Calculations on the etch step (*O)2SiF2 + F(g) → (*O)SiF3 + *O• (F• breaking the Si-O back bond, from the Si side) on α-quartz SiO₂(0001) at an F density of 9.7 per nm² (1.44 nm² cell) with r²SCAN+rVV10 yield a ZPE correction to Ea (from the adsorbed state) of -0.02 eV, a ZPE correction to ETS (referenced to separated reactants) of 0.00 eV, a zero-point energy correction to the pre-reaction adsorption energy of 0.03 eV and a ZPE(product) − ZPE(separated reactants) of 0.03 eV. With r²SCAN+rVV10, we obtain for the etch step (*Ge)(*GeH)Ge(OH)2 + H2O(g) → (*Ge)Ge(OH)3 + *GeH2 (H2O breaking the Ge-Ge chain bond; once the site has reacted with 1 H2O) on slab of Ge(110) whose top-layer atoms are each capped with one H (1.36 nm² cell) a barrier ZPE correction (referenced to the adsorbed initial state) of -0.15 eV, a zero-point vibrational energy (ZPVE) contribution to the transition state energy relative to isolated reactants of -0.05 eV, a ZPE correction to E_ads (before reaction) of 0.1 eV and a ZPE(product) − ZPE(separated reactants) of 0.01 eV. Calculations on the ligand transfer F* + HCOOH → HCOO* + HF, which hands HCOO to a top Mg atom (originally bonded to 5 F) on MgF₂ surface with (110) orientation (1.58 nm² cell) with r²SCAN+rVV10 yield a ZPE correction to Ea (from the adsorbed state) of -0.03 eV, a ZPE correction to ETS (referenced to separated reactants) of 0.03 eV, a zero-point energy correction to the pre-reaction adsorption energy of 0.06 eV and a zero-point energy correction to the reaction energy, from separated reactants to separated products of -0.06 eV. Calculations on the reaction O-H* + BMe3 → O-BMe2* + CH4 (first ligand exchange) on hydroxylated α-Al2O3(0001), with 15.3 bridging OH per nm² (1.37 nm² cell) with r²SCAN+rVV10 yield a ZPVE correction to ΔE‡ referenced to the adsorbed reactants of 0.02 eV, a ZPE contribution to the barrier height measured from the separated reactants of 0.08 eV, a ZPE correction to E_ads (before reaction) of 0.06 eV and a zero-point energy correction to the reaction energy (separated reactants to separated products) of 0.01 eV. With r²SCAN+rVV10, we obtain for the ligand transfer F* + Ga(CH3)3 → CH3* + GaF(CH3)2, which hands CH3 to a top Al atom (originally bonded to 6 F) on α-AlF3(01-12) at its sixfold site (1.92 nm² cell) (remark: the saddle may be that of another motion) a ZPE correction to Ea (from the adsorbed state) of -0.07 eV and a ZPE correction to ETS (referenced to separated reactants) of 0.05 eV. Calculations on the etch step (*Si)SiI3 + I(g) → *Si• + SiI4(g) (I• breaking the last Si-Si back bond; once the site has reacted with 2 HI) on Si(111), with one H on each top Si atom (1.15 nm² cell) with r²SCAN+rVV10 (remark: its electronic state is in doubt; other bonds change too) yield a ZPE correction to Ea (from the adsorbed state) of -0.02 eV. Calculations on the ligand transfer F* + SiHCl3 → Cl* + SiHFCl2, which hands Cl to a top Li atom (originally bonded to 5 F) on LiF(100) (1.18 nm² cell) with r²SCAN+rVV10 (remark: the saddle may be that of another motion) yield a ZPE correction to Ea (from the adsorbed state) of 0.02 eV and a ZPE correction to ETS (referenced to separated reactants) of 0.03 eV. With r²SCAN+rVV10, we obtain for the reaction N2H4(g) → NH2* + NH2* (dissociative adsorption; NH2 goes to the N atom and NH2 to the In atom) at two top atoms that face each other across a trough (bare In and bare N) on bare InN(101̄0) (1.61 nm² cell) a zero-point vibrational contribution to the activation energy out of the adsorbed precursor state of -0.13 eV, a zero-point vibrational energy (ZPVE) correction to the TS energy, relative to the separated reactants of -0.07 eV, a ΔZPE_ads before reaction of 0.06 eV and a ZPE contribution to the overall reaction energy, from the separated reactants to the product of 0.01 eV. Calculations on the etch step (*N)2(*NH)SiF + HF(g) → (*N)2SiF2···*NH2 (HF adding across the Si-N back bond (to *NH)) on (0001) surface of β-Si₃N₄ with 6.0 NH₂ nm⁻² and 6.0 NH nm⁻² (1.50 nm² cell) with r²SCAN+rVV10 yield a ZPE correction to Ea (from the adsorbed state) of 0.04 eV, a ZPE correction to ETS (referenced to separated reactants) of 0.09 eV, a zero-point energy correction to the pre-reaction adsorption energy of 0.05 eV and a ZPE(product) − ZPE(separated reactants) of 0.14 eV. With r²SCAN+rVV10, we obtain for the etch step (*C)2(*CH)CH + CF3(g) → (*C)2(*CH)C• + CHF3(g) (CF3• taking H) on diamond(100)-(2×1), with one H on each dimer atom (1.01 nm² cell) a barrier ZPE correction (referenced to the adsorbed initial state) of -0.16 eV, a zero-point vibrational energy (ZPVE) contribution to the transition state energy relative to isolated reactants of -0.15 eV, a ZPE correction to E_ads (before reaction) of 0.01 eV and a zero-point energy correction to the reaction energy from separated reactants to separated products of 0.01 eV. With r²SCAN+rVV10, we obtain for the reaction Me* → CH2* + H* (ligand's decomposition on a metal; following CH4 → Me* + H) on pristine Cu(111) surface (0.88 nm² cell) a ZPE contribution to the activation energy of -0.18 eV and a zero-point vibrational contribution to the energy of reaction of -0.14 eV. Calculations on the etch step *RuCl + *Cl → RuCl2(g) (the Ru is an adatom, and takes Cl from the terrace) on RuAl(110) with 1.0 Cl per nm² on its terrace (1.00 nm² cell) with r²SCAN+rVV10 (remark: r2SCAN+rVV10's magnetism here may be an artefact) yield a zero-point-energy contribution to the activation barrier of 0.00 eV. With r²SCAN+rVV10, we obtain for the reaction O-H* + O-SiH(NMe2)2* → (O)2SiH(NMe2)* + HNMe2 (later ligand exchange; following O-H* + SiH(NMe2)3 → O-SiH(NMe2)2* + HNMe2; the grafted Si is bonded to one O of the surface) on hydroxylated monoclinic HfO2(-111), with 2.3 terminal OH and 2.3 bridging OH per nm² (1.31 nm² cell) (remark: other bonds change too) a ΔZPE of the activation barrier of -0.12 eV and a ΔZPE of the reaction to the separated products of -0.07 eV. Calculations on the etch step (*Ge)(*Si)GeF2 + HF(g) → (*Si)GeF3 + *GeH (HF breaking the Ge-Ge back bond; once the site has reacted with 1 HF) on H/Si₀.₅Ge₀.₅(100)-(2×1) at a coverage of one H on each dimer atom (at the Ge that starts bonded to F at 1.75, F at 1.77, Si at 2.39 and Ge at 2.43 Å, whose 2.43 Å bond breaks, 1.22 nm² cell) with r²SCAN+rVV10 (remark: one random arrangement of the alloy) yield a barrier ZPE correction (referenced to the adsorbed initial state) of -0.15 eV, a zero-point vibrational energy (ZPVE) contribution to the transition state energy relative to isolated reactants of -0.08 eV, a ZPE correction to E_ads (before reaction) of 0.08 eV and a ZPE(product) − ZPE(separated reactants) of 0.01 eV. Calculations on the reaction W(CO)6 → W(CO)5* + CO* (dissociative adsorption) on bare Pt(111) (1.07 nm² cell) with r²SCAN+rVV10 (remark: its electronic state is in doubt) yield a zero-point vibrational contribution to the activation energy out of the adsorbed precursor state of -0.01 eV, a zero-point vibrational energy (ZPVE) correction to the TS energy, relative to the separated reactants of -0.01 eV, a ΔZPE_ads before reaction of 0.00 eV and a ZPE contribution to the overall reaction energy, from the separated reactants to the product of -0.04 eV. Calculations on the reaction H* + H* → H2(g) (recombinative desorption) at the two atoms of one dimer (Si-H and Si-H) on H-covered 3C-SiC(001)-2×1 (1.52 nm² cell) with r²SCAN+rVV10 (remark: other bonds change too) yield a ZPE contribution to the activation energy of -0.12 eV and a ΔZPE of reaction (to separated products) of -0.21 eV.